c-[CH(Si)CHCHCHCH] adsorbed on Mo3Si(110) with Si termination by optB88-vdW//rev-vdW-DF2 (remark: the same calculation in rev-vdW-DF2 missed its lab check) → ΔE_form with SiH4, CH4 and H2 gases as the energy reference 5.08 eV
interstitial O2 in amorphous In-Zn-O (In:Zn = 1:5), at a site beside a void where it rests at charge 0 as a triplet O2 molecule, with O bonded to In at 2.62 Å, and O bonded to Zn at 2.44 Å, Fermi level at the conduction band minimum, against O2 gas by HSE (remark: a learned potential made the glass; not checked against measurements, and a related check on crystals missed; without dispersion; one site in one model; includes a lasting rearrangement of the glass) → E_f (q = -1) -0.43 eV, E_f (q = -2) -0.95 eV